Computed values

At the HSE06 level, LiNbO3-type magnesium titanate (space group R3c, No. 161) (+2.25% [11̄00] uniaxial strain) shows an average transverse strain of -0.616 %. According to r2SCAN, Ge₃Si₂C (space group P3m1, No. 156) (-3% [0001] uniaxial strain) has an average transverse strain of 0.529 %. According to r2SCAN, In3Ga4P3Sb4 (space group R3m) (+1.5% uniaxial strain along [0001]) has an average transverse strain of -0.321 %. According to r2SCAN, Hg₃Zn₃Se₄Te₂ (space group P3m1, No. 156) (-1.5% [0001] uniaxial strain) has an average transverse strain of 0.456 %. According to HSE06, barium fluoride (space group P4/nmm, No. 129) (-1.5% [110] uniaxial strain) has an average transverse strain of 0.526 %. According to r2SCAN, Hg₃Zn₅S₆Te₂ (space group P3m1, No. 156) (+0.5% [0001] uniaxial strain) has an average transverse strain of -0.146 %. According to r2SCAN, tetragonal TiIr (-1.6% [001] uniaxial strain) has an average transverse strain of 0.591 %. According to r2SCAN, Co₃Al₂ (space group R3̄m, No. 166) (+0.8% [0001] uniaxial strain) has an average transverse strain of -0.080 %.